At the HSE06 hybrid DFT level, Al substituting for Sn (site 1 of 3) in La2Pd3ZnSn4 (space group C222) (1 in 12) shows a substitution energy of -0.4 eV.
At the HSE06 hybrid DFT level, a substitutional Cd impurity at the Mg site in tetragonal MgLa₂Ir₃Ge₄ (space group P-4m2, No. 115) (1/4 substitution) shows a substitution energy of 0.6 eV.
At the PET-OMat-S (machine-learned potential) level, Sn substituting for Ta in Ta2GaC MAX phase (space group P63/mmc) (1 in 16) shows a substitution energy of 4.3 eV.
According to DFT (PBEsol), a substitutional W impurity at the Cr site (12-fold site) in cubic Cr₂₃C₆ (space group Fm-3m, No. 225) (1/23 substitution) has a substitution energy of 1.0 eV.
According to optB88-vdW, a substitutional Ag impurity at the Au site (next to 12 Au) in cubic RhAu₇ (space group Fm-3m, No. 225) (1/28 substitution) (remark: doubtful: it includes the strain energy of another functional's geometry) has a substitution energy of -0.3 eV.
According to DFT (PBEsol), a substitutional Zn impurity at the In site (site 2 of 2) in tetragonal Au₁₅AgIn₄ (space group P4/mmm, No. 123) (1/8 substitution) has a substitution energy of 0.0 eV.
At the DFT (PBEsol) level, a substitutional Hf impurity at the La site in cubic BaLa₂O₄ (space group Fd-3m, No. 227) (1/8 substitution) (remark: doubtful) shows a substitution energy of 0.8 eV.
According to DFT-LDA, a substitutional Ga impurity at the Ge site (site 2 of 3) in trigonal Ge₃Zr₂TiO₉ (space group P3, No. 143) (1/9 substitution) (remark: doubtful: it includes the strain energy of another functional's geometry) has a substitution energy of 0.8 eV.
At the r2SCAN meta-GGA level, a substitutional S impurity at the O site in hexagonal Y₃InO (space group P6₃/mmc, No. 194) (1/6 substitution) shows a substitution energy of 2.9 eV.
According to PET-OMat-S (machine-learned potential), a substitutional Ir impurity at the Rh site in orthorhombic CaYRh₄Ge₄ (space group Cmmm, No. 65) (1/12 substitution) has a substitution energy of 0.3 eV.
At the PET-OMat-S (machine-learned potential) level, a substitutional Ge impurity at the Bi site in rhombohedral BaBi₂Al₂O₇ (space group R32, No. 155) (1/8 substitution) shows a substitution energy of -0.3 eV.
At the r2SCAN meta-GGA level, a substitutional Na impurity at the Ti site in L12 TiPd₃ (1/8 substitution) shows a substitution energy of 1.4 eV.
At the HSE06 hybrid DFT level, a substitutional Bi impurity at the P site in orthorhombic K₂AuP (space group Cmcm, No. 63) (1/8 substitution) (remark: doubtful: it includes the strain energy of another functional's geometry) shows a substitution energy of 0.4 eV.
According to r2SCAN meta-GGA, a substitutional Hg impurity at the In site (site 1 of 4) in rhombohedral In₄Al₃P₆As (space group R3m, No. 160) (1/12 substitution) has a substitution energy of 1.7 eV.
According to DFT (PBEsol), Zr substituting for Ta in Hf2TaMoSi2 (space group Pmc21) (1 in 4) has a substitution energy of 0.3 eV.
According to mBEEF, a substitutional B impurity at the C site (site 1 of 4) in monoclinic ordered Sn₀.₁₂₅Si₀.₈₇₅C (space group C2, No. 5) (1/24 substitution) (remark: doubtful: it includes the strain energy of another functional's geometry) has a substitution energy of 2.3 eV.
According to PET-OMat-S (machine-learned potential), Cl substituting for S (site 4 of 7) in Hf3TaS7Se (space group P3m1) (1 in 28) (remark: doubtful: it includes the strain energy of another functional's geometry) has a substitution energy of -0.9 eV.
According to r2SCAN meta-GGA, a substitutional Li impurity at the Cu site in tetragonal LaCuZnGa₂ (space group I-4m2, No. 119) (1/5 substitution) has a substitution energy of -0.1 eV.
According to HSE06 hybrid DFT, Hf substituting for Y in Y2BiO2 (space group I4/mmm) (1 in 10) (remark: doubtful: it includes the strain energy of another functional's geometry) has a substitution energy of 1.1 eV.
At the DFT (PBEsol) level, a substitutional W impurity at the Ru site in modified-fluorite RuO₂ (1/8 substitution) shows a substitution energy of -2.5 eV.
According to optB86b-vdW, Ni substituting for Mn in MnFeSi2 (space group Fm-3m) (1 in 8) (remark: doubtful: it includes the strain energy of another functional's geometry) has a substitution energy of -0.3 eV.
At the r2SCAN meta-GGA level, a substitutional Mn impurity at the Ni site (4-fold site) in tetragonal Ni₃S₄ (space group I4₁/amd, No. 141) (1/12 substitution) shows a substitution energy of 0.2 eV.
According to optB88-vdW, a substitutional Ru impurity at the Zr site in monoclinic ZrSe₃ (space group P2₁/m, No. 11) (1/8 substitution) (remark: doubtful: it includes the strain energy of another functional's geometry) has a substitution energy of 4.8 eV.
According to HSE06 hybrid DFT, Sn substituting for Zn in CaZnIn5 (space group P4/mmm) (1 in 4) has a substitution energy of 0.5 eV.